{"formula": "Cu₃SeS₂", "sg": "Imm2, no. 44", "case": "spin-orbit: if heavy", "xc": "r2SCAN", "resistivity at 300 K of a square wire 8 nm wide in r2SCAN, with any correction for spin-orbit coupling [μΩ cm]": 29.3}
{"formula": "Ti₂AlC (titanium aluminum carbide)", "sg": "R3̄m, no. 166", "xc": "r2SCAN", "resistivity at 300 K of a square wire 8 nm wide in r2SCAN, with any correction for spin-orbit coupling [μΩ cm]": 19.4, "Drude lifetime of the electrons at 300 K in r2SCAN, with any correction for spin-orbit coupling [fs]": 24.3, "phonon-limited resistivity at 77 K by Ziman's formula [μΩ cm]": 1.05, "plasma energy in r2SCAN, with any correction for spin-orbit coupling [eV]": 3.74, "rise of the phonon-limited resistivity with temperature at 300 K in r2SCAN, with any correction for spin-orbit coupling [% per K]": 0.441, "ratio of the highest to the lowest resistivity by direction in r2SCAN, with any correction for spin-orbit coupling": 4.81}
{"formula": "CuZn2", "sg": "Cmcm", "case": "spin-orbit: if heavy", "xc": "r2SCAN", "resistivity at 300 K of a square wire 8 nm wide in r2SCAN, with any correction for spin-orbit coupling [μΩ cm]": 12.4}
{"formula": "Sc₃ZrN₄ (scandium zirconium nitride)", "sg": "R3̄m, no. 166", "xc": "r2SCAN", "resistivity at 300 K of a square wire 8 nm wide in r2SCAN, with any correction for spin-orbit coupling [μΩ cm]": 36.8, "Drude lifetime of the electrons at 300 K in r2SCAN, with any correction for spin-orbit coupling [fs]": 12.7, "phonon-limited resistivity at 77 K by Ziman's formula [μΩ cm]": 1.02, "plasma energy in r2SCAN, with any correction for spin-orbit coupling [eV]": 4.24, "rise of the phonon-limited resistivity with temperature at 300 K in r2SCAN, with any correction for spin-orbit coupling [% per K]": 0.488, "ratio of the highest to the lowest resistivity by direction in r2SCAN, with any correction for spin-orbit coupling": 1.87}
{"formula": "YNiAl₄Si₂ (yttrium nickel aluminum silicide)", "sg": "R3̄m, no. 166", "case": "spin-orbit: if heavy", "xc": "r2SCAN", "resistivity at 300 K of a square wire 8 nm wide in r2SCAN, with any correction for spin-orbit coupling [μΩ cm]": 34.2}
{"formula": "KRh2As2", "sg": "I4/mmm", "case": "spin-orbit: if heavy", "xc": "r2SCAN", "resistivity at 300 K of a square wire 8 nm wide in r2SCAN, with any correction for spin-orbit coupling [μΩ cm]": 32.9}
{"formula": "Ni5PdS4", "sg": "C2", "case": "spin-orbit: if heavy", "xc": "r2SCAN", "resistivity at 300 K of a square wire 8 nm wide in r2SCAN, with any correction for spin-orbit coupling [μΩ cm]": 59.2}
{"formula": "LiAg₂O₃ (lithium silver oxide)", "sg": "Pmmn, no. 59", "case": "spin-orbit: if heavy", "xc": "r2SCAN", "resistivity at 300 K of a square wire 8 nm wide in r2SCAN, with any correction for spin-orbit coupling [μΩ cm]": 13.7}
{"formula": "InMoS₂ (indium molybdenum sulfide)", "sg": "R3̄m, no. 166", "case": "spin-orbit: if heavy", "xc": "r2SCAN", "resistivity at 300 K of a square wire 8 nm wide in r2SCAN, with any correction for spin-orbit coupling [μΩ cm]": 57.5}
{"formula": "Nb2CSe2", "sg": "P-3m1", "case": "spin-orbit: if heavy", "xc": "r2SCAN", "resistivity at 300 K of a square wire 8 nm wide in r2SCAN, with any correction for spin-orbit coupling [μΩ cm]": 55.0}